With r2SCAN meta-GGA, we obtain for TaZn2Ga (I4/mmm) a formation energy of -0.02 eV/atom.

Calculations on ordered In0.5Ga0.5Te (R3m) with r2SCAN meta-GGA yield a formation energy of -0.44 eV/atom.

Calculations on Ag8MnIn7Te12Se3I (P1) with r²SCAN+rVV10 yield a formation energy of -0.36 eV/atom.

Calculations on Zr2Sn2SbTe (P4/nmm) with r²SCAN+rVV10 yield a formation energy of -0.71 eV/atom.